Computed values

SiMe3(NHSiMe3) adsorbed on bare W(110), 0.88 intact molecules per nm² | vdW-DF2 (remark: the same calculation in r2SCAN+rVV10 missed its lab check; at best metastable, as a reacted form is lower in r2SCAN+rVV10) | E<sub>ads</sub> (negative for stable adsorption): -0.56 eV